Computed values

Q: What does rVV10 give for monoclinic SnSeS (P2/m, no. 10)?
A: The formation energy per atom is -0.4 eV atom⁻¹.

Q: What does HISS give for tetragonal MnAl (P4/mmm, no. 123) (under 10 GPa)?
A: The calculated band gap is 0.0 eV.